Simulation summary

Calculations on a substitutional aluminum impurity at the palladium site (site 3 of 3) in tetragonal PdS (1 in 16) with r2SCAN+rVV10 yield an energy of substitution of -0.95 eV.
With r2SCAN+rVV10, we obtain for a substitutional zinc impurity at the silicon site in B20 NiSi (1 in 16) an energy of substitution of -0.89 eV.
With BEEF-vdW, we obtain for a substitutional cobalt impurity at the gallium site in wurtzite GaP (space group P6_3mc) (1 in 18) (remark: doubtful) an energy of substitution of 1.63 eV.
Calculations on a substitutional platinum impurity at the copper site in tetragonal ZrCuGe (space group P4/nmm) (1 in 8) with PBEsol yield an energy of substitution of -0.79 eV.
With HSE06, we obtain for a substitutional lithium impurity at the gallium site in tetragonal Hf2Cu2Ga (space group P4/mbm) (1 in 6) (remark: doubtful: it includes the strain energy of another functional's geometry) an energy of substitution of 1.85 eV.
Calculations on Mn substituting for Fe in FeRh2Pt9 (space group P4/mmm) (1 in 4) with MACE-MPA-0 (machine-learned potential) yield an energy of substitution of -0.56 eV.
With PBEsol, we obtain for a substitutional germanium impurity at the gallium site in tetragonal Ti2MoGa2 (space group P4/mbm) (1 in 12) an energy of substitution of -0.84 eV.
With LDA, we obtain for a substitutional vanadium impurity at the hafnium site (site 1 of 4) in trigonal TiHf4NbC6 (space group P3m1) (1 in 16) (remark: doubtful: it includes the strain energy of another functional's geometry) an energy of substitution of 1.68 eV.